Computed values

Formula; Symmetry; System; Functional; Remark; Result
W4C3; R3m; -; BEEF-vdW; -; electronic density of states near the Fermi level (within about 0.2 eV) 0.475 states/eV per atom
Ag2RhBa; R3m; -; PBEsol; -; bulk modulus B 52 GPa
GeTiO4; P2/c; -; r2SCAN; without LO-TO splitting; top zone-centre optical mode 807 cm⁻¹
IrCo4; I4/m; -; PET-OMat-S (machine-learned potential); -; "Voigt–Reuss–Hill shear modulus 96.52 GPa; Young's modulus E in the Hill approximation 234.0 GPa; C11 243.1 GPa; C12 71.70 GPa; C13 96.53 GPa; C33 204.5 GPa"
InPt2Sc; I-4m2; -; AM05; -; mean atomic volume 17.0 Å^3/atom
ZnCs2GeTe4; I-42m; -; vdW-DF-C09; -; lowest optical phonon frequency at Γ (imaginary shown as negative) 33.88 cm⁻¹
AlNaSe2; R-3m; -; HSE06; -; calculated VBM–CBM gap 2.45 eV
RhFe2Ta; I4/mmm; -; HSEsol; doubtful: it relaxed to a cell whose proportions differ from the given one's by over 8%; net magnetic moment μ 1.27 μB/atom
Pb4Cd2S3Se3; C2/m; +1.5% uniaxial strain along [010]; r2SCAN; -; mean atomic volume 26.0 Å^3/atom
ScRuCo2C; P4/mmm; -2% biaxial strain in the (001) plane; PBEsol; without LO-TO splitting; top zone-centre optical mode 656 cm⁻¹
AlB2-type zirconium diboride; P6/mmm; -; r2SCAN; -; lowest optical phonon frequency at Γ (imaginary shown as negative) 453.8 cm⁻¹
Pt2Cu3Ag; P3m1; -; EAM (force field); -; bulk modulus B 145 GPa